First-principles data

Within PBEsol+D3(BJ), the (100) surface of ZnMg2O3 [#11] (10.2 Å film) is found to have a work function of 5.3 eV.
V_S^{×} (site 1 of 2) in rhombohedral MoS2 (under +1.5% of biaxial strain in the (0001) plane, 36-atom cell, Mo-rich) was studied in PBE+D3(BJ), where its formation energy equals 1.8 eV.
Within HSE06 hybrid DFT, Cs2KScH6 [Fm-3m] is found to have a theoretical band gap of 4.3 eV.
Ni2Pd3VSiGe2 [#6] was studied in SevenNet-l3i5 (machine-learned potential), where its volume equals 14 Å³ per atom.